Simulation summary

PBEsol gives ordered PbSi0.5Ge1.5 (Cm) (in the Sn2SiGe3 lattice) a DOS within ~0.2 eV of EF of 0.092 states/eV per atom.
HSE06 gives NaS (C2/m) a calculated energy gap of 2.5 eV.
PET-MAD-S 1.6 (machine-learned potential) predicts that Zn4Hg2Se4TeS (Cm) has a min. optical phonon freq. at Γ (imag. as negative) of 21.84 cm⁻¹.
r2SCAN predicts that YTaC2 (R-3m) has an enthalpy of formation of -0.7 eV per atom.